Simulation summary

[DFT (r2SCAN)] NbV4N2 in C2/m: average Bader volume of Nb = 18.1 Å^3, average Bader volume of V = 10.9 Å^3, average Bader volume of N = 9.5 Å^3
[DFT (r2SCAN)] As₂GeO₈Sr in C2/m, No. 12: average Bader volume of Sr = 17.8 Å^3, average Bader volume of Ge = 5.9 Å^3, average Bader volume of As = 7.7 Å^3, average Bader volume of O = 14.7 Å^3
[r2SCAN+rVV10] CsCuTe in C2/m, No. 12: average Bader volume of Cs = 39.2 Å^3, average Bader volume of Cu = 17.9 Å^3, average Bader volume of Te = 45.4 Å^3
[DFT (r2SCAN)] FePdTa₂ in P4/mmm, No. 123: average Bader volume of Ta = 14.8 Å^3, average Bader volume of Fe = 13.2 Å^3, average Bader volume of Pd = 18.2 Å^3